Within r2SCAN, a Zr dopant on a Hf site in Hf2Pt9Sb (P4/mmm) (1 in 4) is found to have a cell parameter a of 4.018 Å, a lattice parameter c of 12.14 Å, an average distance from the dopant site to its 12 nearest neighbors of 2.833 Å and a volume change per atom of 0.193 %. Within r2SCAN, AlCa2GaO5 (P1) is found to have an enthalpy of formation of -3.0 eV/atom. Within PBEsol, the (100) surface of Nb8Ni (I4/mmm) (9.6 Å film) is found to have a DOS near E_F (about ±0.2 eV) of 1.245 states/eV per atom. Within PBEsol, CdHg11S12 (Pm) is found to have a ρ of 7.341 g/cm³, an average nearest-neighbor distance of 2.545 Å, a cell parameter a of 7.204 Å, a lattice constant b of 4.164 Å, a lattice parameter c of 20.52 Å and a β angle of the conventional unit cell of 96.69 °. The (110) surface of Y3Ag8 (C2/m) (7.6 Å film) was studied in PBEsol (remark: doubtful: the cells may differ in a second way, such as a distortion that only some of them made, so their differences needn't come from the stated change), where its DOS near E_F (about ±0.2 eV) equals 0.643 states/eV per atom. Within PBEsol, a Sr dopant on a K site in KLa2O6Ta (R3) (1 in 4) (remark: doubtful: this method may have relaxed the cell to another structure than the given one) is found to have a ΔE_sub of -0.7 eV. ZnHgSe2 (Cm) was studied in SevenNet-0+D3(BJ) (machine-learned potential), where its incompressibility equals 53 GPa. Within HSE06, a H dopant on an O site (6-fold site) in tetragonal O3SrTi (I4/mcm) (1 in 24) (remark: doubtful) is found to have a net spin magnetization integrated over the cell of 0.500 Bohr magnetons and a max. atomic spin moment m_s of 0.056 Bohr magnetons.